DFT results

PBEsol run on PdSn4 [Ccce], (0 0 1) surface, 9.6 Å slab finished: electronic DOS in a window of about ±0.2 eV centered on the Fermi energy = 0.507 states/eV per atom
PBEsol run on NbSb2 [C2/m] (remark: doubtful) finished: electronic DOS in a window of about ±0.2 eV centered on the Fermi energy = 0.156 states/eV per atom
LDA run on GeSiTi [Fdd2] finished: electronic DOS in a window of about ±0.2 eV centered on the Fermi energy = 0.366 states/eV per atom
PW91 run on Pd2BiSb [P-6m2] finished: electronic DOS in a window of about ±0.2 eV centered on the Fermi energy = 0.480 states/eV per atom, ⟨v_F⟩ = 7.897 10⁵ m/s
PBEsol run on TiP [P63/mmc], (11-20) surface, 6.9 Å film finished: electronic DOS in a window of about ±0.2 eV centered on the Fermi energy = 0.678 states/eV per atom
r2SCAN run on Hf4ZrN5 [Immm], (010) surface, 9.0 Å film finished: electronic DOS in a window of about ±0.2 eV centered on the Fermi energy = 0.414 states/eV per atom
LDA run on hcp Cd, (0001) surface, 7.9 Å slab (remark: doubtful: the k-mesh, or the interpolation on it, may be too coarse) finished: electronic DOS in a window of about ±0.2 eV centered on the Fermi energy = 0.315 states/eV per atom
PBEsol run on AgInSn [P3m1], (11-20) surface, 5.2 Å slab (remark: doubtful) finished: electronic DOS in a window of about ±0.2 eV centered on the Fermi energy = 0.400 states/eV per atom